Computed values

Within HSE06 on r²SCAN geometries, SnO2 (P42/mnm) with V on 4.17% of the Sn sites (1.1×10²¹ cm⁻³) (periodic array of neutral dopants, at the undoped r2SCAN lattice, no spin-orbit coupling) (remark: not checked against measurements) is found to have a theoretical band gap of the undoped host of 2.828 eV.
Sn_Mg-doped MgZnO2 (Pmc21) at 6.25% site fraction, 1.3×10²¹ Sn/cm³ (ordered alloy, periodic array of neutral dopants, at the undoped r2SCAN lattice, no spin-orbit coupling) was studied in TASK on r²SCAN geometries (remark: not checked against measurements), where its theoretical band gap of the undoped host equals 3.779 eV and its theoretical gap between the doped cell's filled and empty bands (at the sampled k-points) equals 2.556 eV.
bulk GaN (P63mc) in which calcium occupies 6.25% of the gallium positions (impurity density 2.7×10²¹ cm⁻³) (periodic array of neutral dopants, at the undoped r2SCAN lattice, no spin-orbit coupling) was studied in HSE06 on r²SCAN geometries (remark: not checked against measurements), where its theoretical band gap of the undoped host equals 3.199 eV.
heavily Mo-doped ZnO (P6₃mc) at a doping level of 5.9×10²⁰ cm⁻³ (1.39% of Zn replaced) (periodic array of neutral dopants, at the undoped r2SCAN lattice, site symmetry 3m, no spin-orbit coupling) was studied in r²SCAN (remark: not checked against measurements), where its theoretical band gap of the undoped host equals 1.232 eV.